Within transition-state theory on rev-vdW-DF2//r2SCAN+rVV10 (no better than guessing on published processes), the initial uptake of bis(ethylcyclopentadienyl)ruthenium after the inhibitor butanal (100 Pa; a layer with a one-molecule gap in each cell wherever it stays) on bare Ru(0001) surface relative to amorphous Al2O3 with 7.2 OH nm⁻² (precursor at 10 Pa) (remark: this method missed its lab check on sticking probabilities; first steps on ideal surfaces, not a film's selectivity; one patch of a glass that a learned potential made; the slab has a lower form; this approach missed its lab check on selectivity; uptake on Al2O3 is rough; uptake on Ru(0001) may be too high) is found to have a log10 of the uptake selectivity for Ru(0001) over Al2O3 (ratio of rates) at 150 °C of 18.4, a log10 of the uptake selectivity for Ru(0001) over Al2O3 (ratio of rates) at 250 °C of 15.5 and a log10 of the uptake selectivity for Ru(0001) over Al2O3 (ratio of rates) at 350 °C of 13.3.